Simulation summary

## F at the Σ3 (112)[1-10] symmetric tilt grain boundary in bcc Mo, one solute atom per 0.73 nm²
PBEsol results
remark: the same calculation in r2SCAN missed its lab check
lowest segregation energy, referenced to a substitutional site in bulk Mo (negative values favour segregation): -0.82 eV